DFT results

DFT-HSE06 run on iron gallium selenide (FeGa2Se4) in I-4, no. 82 (remark: doubtful) finished: computed VBM–CBM gap = 1.78 eV
r2SCAN+D3(BJ)-ATM run on intermetallic V2Rh2ZnIn in P4mm, no. 99 finished: computed VBM–CBM gap = 0.00 eV
DFT-HSE06 run on intermetallic MgPd2Sn in Fm-3m, no. 225 finished: lowest zone-centre optic mode frequency (negative when imaginary) = 96.30 1/cm
DFT-r2SCAN run on intermetallic AgTaNbMo3 in Cmm2, no. 35 finished: computed VBM–CBM gap = 0.00 eV
DFT (LDA) run on lithium aluminum sulfide (LiAlS2) in I-42d, no. 122 finished: average volume per atom = 19.0 Å³ per atom
PET-OMAD-S (machine-learned potential) run on InGa2Al2As5 in Imm2 finished: elastic-constant Debye temperature TD = 303.7 K
DFT-r2SCAN run on yttrium scandium aluminum nitride (YScAl2N4) in P2/m, no. 10 finished: ΔEf = -1.60 eV per atom
mBEEF run on Cl1 F7 Mg4 in Pm, no. 6 finished: ΔEf = -3.48 eV per atom
DFT-r2SCAN run on radium lanthanum bismuth oxide (Ra2LaBiO6) in C2/m, no. 12 finished: computed lowest direct band-gap energy E_dir = 2.716 eV
PET-OMat-S+D3(BJ) (machine-learned potential) run on lithium oxide (Li2O) in Fm-3m, no. 225, +4.5% shear strain between [001] and [110] finished: strain energy Es = 3.415 meV atom⁻¹, shear stress σs = 3.173 GPa
SevenNet-0 (machine-learned potential) run on Rb2TeO2F4 in C2/m finished: Voigt–Reuss–Hill shear modulus = 7.27 GPa, E_VRH = 18.83 GPa, Hill-averaged Poisson ratio = 0.295, longitudinal sound speed in the polycrystalline material = 2.462 km s⁻¹, S-wave velocity of the polycrystalline material = 1.327 km s⁻¹, elastic-constant Debye temperature TD = 167.8 K
DFT-r2SCAN run on Al1 P1 S1 Zn1 in R3m, no. 160 finished: average volume per atom = 20.0 Å³ per atom
DFT-HSE06 run on WNbCSi in Pmm2, on the lattice of WMoCSi finished: DOS within ~0.2 eV of EF = 0.444 states/eV per atom, average Fermi velocity = 4.290 10⁵ m/s
DFT-r2SCAN run on Ag3AlGa2O6 in C2/m finished: mass density = 6.964 g/cm3, average nearest-neighbor distance = 1.980 Å, unit-cell edge length a = 5.109 Å, b lattice parameter = 8.849 Å, unit-cell parameter c = 6.412 Å, conventional unit-cell parameter β = 105.4 °
PET-OMat-S (machine-learned potential) run on intermetallic Ta3Ni in P4/mmm, no. 123 finished: incompressibility = 193 GPa
BEEF-vdW run on ordered Hf0.5Zr0.5B2 in Pmmm, no. 47, 1 + 1 superlattice finished: ΔEf = -1.02 eV per atom